MoVF6 [R-3, #148], uniaxially strained by +1.5% along [11-20] | HSE06 | V/N 14.2 Å³/atom